First-principles data

[PBEsol on rescaled RPBE geometries] Co in P63/mmc, interstitial C, ferromagnetic, under 1 bar each of CH4 and H2, if no compound forms (remark: the same calculation in RPBE missed its lab check on heats of solution): log10 of the carbon solubility (atoms per host atom) at 100 °C = -16.1, log10 of the carbon solubility (atoms per host atom) at 400 °C = -6.7, log10 of the carbon solubility (atoms per host atom) at 800 °C = -2.0